Simulation summary

| compound | system | method | remark | result |
|---|---|---|---|---|
| bare copper(100) | butanethiol adsorbed, 1.01 nm² periodic slab model | transition-state theory on optB88-vdW//r²SCAN+rVV10 | not checked against measurements | Arrhenius activation energy Ea,des for desorption of the intact molecule, T = 250 °C 1.01 eV; base-10 logarithm of the rate constant for desorption of the intact molecule in s⁻¹ at 150 °C 5.2; base-10 logarithm of the rate constant for desorption of the intact molecule in s⁻¹ at 250 °C 7.5; base-10 logarithm of the rate constant for desorption of the intact molecule in s⁻¹ at 350 °C 9.1; base-10 logarithm of the rate constant for desorption of the intact molecule in s⁻¹ at 450 °C 10.2 |
| amorphous SiO2 with a methylated surface, used as a model of SiOCH, having 2.8 Si-CH3 and 1.4 OH per square nanometer | tricarbonyl(1,3-cyclohexadiene)ruthenium adsorbed on a full inhibitor layer of butylphosphonic acid (bound by BuPO3H2 + OH* → PC4H10O3* + H2O; 0.7 per nm²), 1.45 nm² periodic slab model | transition-state theory on optB88-vdW//r²SCAN+rVV10 | not checked against measurements; one patch of a glass that a learned potential made; the slab may have a lower form; with estimated vibrations | Arrhenius activation energy Ea,des for desorption of the intact molecule, T = 250 °C 0.78 eV; base-10 logarithm of the rate constant for desorption of the intact molecule in s⁻¹ at 150 °C 8.8; base-10 logarithm of the rate constant for desorption of the intact molecule in s⁻¹ at 250 °C 10.6; base-10 logarithm of the rate constant for desorption of the intact molecule in s⁻¹ at 350 °C 11.7 |
| bare molybdenum(110) | MoO2Cl2 adsorbed on a full inhibitor layer of methanesulfonic acid (bound by MeSO3H → CH3SO3* + ½ H2; 5.9 per nm²), less one molecule per cell,, 1.54 nm² periodic slab model | transition-state theory on r²SCAN+rVV10 | not checked against measurements; the reference layer relaxed to a lower form; with estimated vibrations | Arrhenius activation energy Ea,des for desorption of the intact molecule, T = 400 °C 1.23 eV; log₁₀ of the Arrhenius prefactor for desorption of the intact molecule, in s⁻¹, at 400 °C 18.2; base-10 logarithm of the rate constant for desorption of the intact molecule in s⁻¹ at 250 °C 6.3; base-10 logarithm of the rate constant for desorption of the intact molecule in s⁻¹ at 400 °C 9.0; base-10 logarithm of the rate constant for desorption of the intact molecule in s⁻¹ at 550 °C 10.6 |
| amorphous TiO2 with 4.1 OH per nm² | HfCl4 adsorbed on a full inhibitor layer of pyridine (bound by pyridine + H* → C5H6N*; 1.4 per nm²), 1.46 nm² cell | transition-state theory on HSE06-D3(BJ)//r²SCAN+rVV10 | not checked against measurements; one patch of a glass that a learned potential made; the reference layer relaxed to a lower form; with estimated vibrations | Arrhenius activation energy Ea,des for desorption of the intact molecule, T = 250 °C 1.73 eV; base-10 logarithm of the rate constant for desorption of the intact molecule in s⁻¹ at 150 °C -2.8; base-10 logarithm of the rate constant for desorption of the intact molecule in s⁻¹ at 250 °C 1.1; base-10 logarithm of the rate constant for desorption of the intact molecule in s⁻¹ at 350 °C 3.8 |
| amorphous Ta2O5 with 4.7 OH per nm² | bis(dimethylamino)dimethylsilane adsorbed, 1.27 nm² cell | transition-state theory on HSE06-D3(BJ)//r²SCAN+rVV10 | not checked against measurements; one patch of a glass that a learned potential made; the slab has a lower form | Arrhenius activation energy Ea,des for desorption of the intact molecule, T = 250 °C 1.42 eV; base-10 logarithm of the rate constant for desorption of the intact molecule in s⁻¹ at 150 °C 3.4; base-10 logarithm of the rate constant for desorption of the intact molecule in s⁻¹ at 250 °C 6.6; base-10 logarithm of the rate constant for desorption of the intact molecule in s⁻¹ at 350 °C 8.8; base-10 logarithm of the rate constant for desorption of the intact molecule in s⁻¹ at 450 °C 10.4 |
| bare tungsten(110) | tricarbonyl(cycloheptatriene)molybdenum adsorbed on a full inhibitor layer of 3-hexyne (bound by hexyne → C6H9* + ½ H2; 3.4 per nm²), 1.48 nm² periodic slab model | transition-state theory on optB88-vdW//r²SCAN+rVV10 | not checked against measurements; with estimated vibrations | Arrhenius activation energy Ea,des for desorption of the intact molecule, T = 250 °C 0.63 eV; base-10 logarithm of the rate constant for desorption of the intact molecule in s⁻¹ at 150 °C 10.4; base-10 logarithm of the rate constant for desorption of the intact molecule in s⁻¹ at 250 °C 11.9; base-10 logarithm of the rate constant for desorption of the intact molecule in s⁻¹ at 350 °C 12.8 |
| TiN(111) with a full monolayer of O at the next-layer N lattice sites and 1/3 ML H bonded to O | tetrakis(dimethylamido)molybdenum adsorbed, 0.93 nm² periodic slab model | transition-state theory on r²SCAN+rVV10 | not checked against measurements; a lower, reacted state exists | Arrhenius activation energy Ea,des for desorption of the intact molecule, T = 250 °C 1.07 eV; log₁₀ of the Arrhenius prefactor for desorption of the intact molecule, in s⁻¹, at 250 °C 18.0; base-10 logarithm of the rate constant for desorption of the intact molecule in s⁻¹ at 150 °C 5.2; base-10 logarithm of the rate constant for desorption of the intact molecule in s⁻¹ at 250 °C 7.7; base-10 logarithm of the rate constant for desorption of the intact molecule in s⁻¹ at 350 °C 9.3; base-10 logarithm of the rate constant for desorption of the intact molecule in s⁻¹ at 450 °C 10.5 |
| bare ruthenium(0001) | (2,4-dimethylpentadienyl)(ethylcyclopentadienyl)ruthenium adsorbed on a full inhibitor layer of aniline (bound by aniline → C6H6N* + ½ H2; 1.9 per nm²), less one molecule per cell,, 1.57 nm² periodic slab model | transition-state theory on r²SCAN+rVV10 | not checked against measurements; with estimated vibrations | Arrhenius activation energy Ea,des for desorption of the intact molecule, T = 250 °C 1.56 eV; log₁₀ of the Arrhenius prefactor for desorption of the intact molecule, in s⁻¹, at 250 °C 18.0; base-10 logarithm of the rate constant for desorption of the intact molecule in s⁻¹ at 150 °C -0.6; base-10 logarithm of the rate constant for desorption of the intact molecule in s⁻¹ at 250 °C 2.9; base-10 logarithm of the rate constant for desorption of the intact molecule in s⁻¹ at 350 °C 5.3 |
| bare cobalt(0001) | bis(ethylcyclopentadienyl)ruthenium adsorbed on a full inhibitor layer of acetylacetone (enol) (bound by Hacac → C5H7O2* + ½ H2; 2.7 per nm²), less one molecule per cell,, 1.47 nm² periodic slab model | transition-state theory on rev-vdW-DF2//r²SCAN+rVV10 | not checked against measurements; with estimated vibrations | Arrhenius activation energy Ea,des for desorption of the intact molecule, T = 250 °C 0.73 eV; base-10 logarithm of the rate constant for desorption of the intact molecule in s⁻¹ at 150 °C 9.6; base-10 logarithm of the rate constant for desorption of the intact molecule in s⁻¹ at 250 °C 11.2; base-10 logarithm of the rate constant for desorption of the intact molecule in s⁻¹ at 350 °C 12.4 |
| β-Si3N4(0001) with 6.0 OH and 6.0 NH per nm² | MoOF4 adsorbed, 1.50 nm² cell | transition-state theory on rev-vdW-DF2//r²SCAN+rVV10 | not checked against measurements; includes a surface proton's move; the slab has a lower form | Arrhenius activation energy Ea,des for desorption of the intact molecule, T = 250 °C 0.84 eV; base-10 logarithm of the rate constant for desorption of the intact molecule in s⁻¹ at 150 °C 7.1; base-10 logarithm of the rate constant for desorption of the intact molecule in s⁻¹ at 250 °C 9.1; base-10 logarithm of the rate constant for desorption of the intact molecule in s⁻¹ at 350 °C 10.4; base-10 logarithm of the rate constant for desorption of the intact molecule in s⁻¹ at 450 °C 11.3 |
| amorphous HfO2 with 6.7 OH/nm², functionalized by O-H* + MoO2Cl2 → O-MoO2Cl* + HCl | H2 adsorbed, 1.19 nm² periodic slab model | transition-state theory on HSE06-D3(BJ)//r²SCAN+rVV10 | not checked against measurements; one patch of a glass that a learned potential made | Arrhenius activation energy Ea,des for desorption of the intact molecule, T = 250 °C 0.04 eV; base-10 logarithm of the rate constant for desorption of the intact molecule in s⁻¹ at 150 °C 12.2; base-10 logarithm of the rate constant for desorption of the intact molecule in s⁻¹ at 250 °C 12.3; base-10 logarithm of the rate constant for desorption of the intact molecule in s⁻¹ at 350 °C 12.4; base-10 logarithm of the rate constant for desorption of the intact molecule in s⁻¹ at 450 °C 12.4 |
| disordered RuO2 layer on Ru(0001), with 3.8 OH per nm² (a model of ruthenium's native oxide) | acetylacetone (enol) adsorbed, 1.57 nm² cell | transition-state theory on r²SCAN+rVV10 | not checked against measurements; one patch of a glass that a learned potential made | Arrhenius activation energy Ea,des for desorption of the intact molecule, T = 250 °C 1.30 eV; log₁₀ of the Arrhenius prefactor for desorption of the intact molecule, in s⁻¹, at 250 °C 18.8; base-10 logarithm of the rate constant for desorption of the intact molecule in s⁻¹ at 150 °C 3.3; base-10 logarithm of the rate constant for desorption of the intact molecule in s⁻¹ at 250 °C 6.3; base-10 logarithm of the rate constant for desorption of the intact molecule in s⁻¹ at 350 °C 8.3; base-10 logarithm of the rate constant for desorption of the intact molecule in s⁻¹ at 450 °C 9.7 |
| amorphous WO3 slab with a surface OH density of 4.1 per nm², modeling the native oxide on tungsten | tricarbonyl(trimethylenemethane)ruthenium adsorbed on a full inhibitor layer of butylphosphonic acid (bound by BuPO3H2 + OH* → PC4H10O3* + H2O; 1.4 per nm²), less one molecule per cell,, 1.46 nm² periodic slab model | transition-state theory on r²SCAN+rVV10 | not checked against measurements; one patch of a glass that a learned potential made; with estimated vibrations | Arrhenius activation energy Ea,des for desorption of the intact molecule, T = 250 °C 0.64 eV; log₁₀ of the Arrhenius prefactor for desorption of the intact molecule, in s⁻¹, at 250 °C 17.6; base-10 logarithm of the rate constant for desorption of the intact molecule in s⁻¹ at 150 °C 9.9; base-10 logarithm of the rate constant for desorption of the intact molecule in s⁻¹ at 250 °C 11.4; base-10 logarithm of the rate constant for desorption of the intact molecule in s⁻¹ at 350 °C 12.4 |
| amorphous Al2O3 surface bearing 7.2 OH groups per nm² | SiHCl3 adsorbed, 1.11 nm² periodic slab model | transition-state theory on r²SCAN+rVV10 | not checked against measurements; includes a surface proton's move; one patch of a glass that a learned potential made; the slab has a lower form | Arrhenius activation energy Ea,des for desorption of the intact molecule, T = 250 °C 0.89 eV; log₁₀ of the Arrhenius prefactor for desorption of the intact molecule, in s⁻¹, at 250 °C 17.6; base-10 logarithm of the rate constant for desorption of the intact molecule in s⁻¹ at 150 °C 7.0; base-10 logarithm of the rate constant for desorption of the intact molecule in s⁻¹ at 250 °C 9.0; base-10 logarithm of the rate constant for desorption of the intact molecule in s⁻¹ at 350 °C 10.4; base-10 logarithm of the rate constant for desorption of the intact molecule in s⁻¹ at 450 °C 11.4 |
| hydroxylated m-ZrO2(-111), bridging OH coverage 4.5 nm⁻² | MoO2Cl2 adsorbed on a full inhibitor layer of acetic acid (bound by AcOH + OH* → C2H3O2* + H2O; 4.5 per nm²), 1.33 nm² periodic slab model | transition-state theory on r²SCAN+rVV10 | not checked against measurements; with estimated vibrations | Arrhenius activation energy Ea,des for desorption of the intact molecule, T = 400 °C 1.83 eV; log₁₀ of the Arrhenius prefactor for desorption of the intact molecule, in s⁻¹, at 400 °C 18.7; base-10 logarithm of the rate constant for desorption of the intact molecule in s⁻¹ at 250 °C 1.0; base-10 logarithm of the rate constant for desorption of the intact molecule in s⁻¹ at 400 °C 4.9; base-10 logarithm of the rate constant for desorption of the intact molecule in s⁻¹ at 550 °C 7.4 |
| pristine C54-TiSi2(001) | butylphosphonic acid adsorbed, 1.57 nm² periodic slab model | transition-state theory on r²SCAN+rVV10 | not checked against measurements; the slab has a lower form | Arrhenius activation energy Ea,des for desorption of the intact molecule, T = 250 °C 2.35 eV; log₁₀ of the Arrhenius prefactor for desorption of the intact molecule, in s⁻¹, at 250 °C 20.2; base-10 logarithm of the rate constant for desorption of the intact molecule in s⁻¹ at 150 °C -7.8; base-10 logarithm of the rate constant for desorption of the intact molecule in s⁻¹ at 250 °C -2.5; base-10 logarithm of the rate constant for desorption of the intact molecule in s⁻¹ at 350 °C 1.2; base-10 logarithm of the rate constant for desorption of the intact molecule in s⁻¹ at 450 °C 3.8 |